Computed values

CoFe2Mn(11-20) surface in P-6m2, No. 187, 7.3 Å thin film by vdW-DF-C09 (remark: doubtful: it includes the strain energy of another functional's geometry) -> surface energy 3.76 J/m2
Al2Co3Mo in P4/mmm, No. 123 by EAM (force field) (remark: doubtful: it relaxed to a cell whose proportions differ from the given one's by over 8%) -> bulk modulus 114 GPa